Simulation summary

1. Ti6Co4CuAg intermetallic (space group I4/mmm, tetragonal): LDA (remark: doubtful: it includes the strain energy of another functional's geometry) formation energy referenced to the P4/mmm phases of Ti3Co2Cu and Ti3Co2Ag 16.25 meV/atom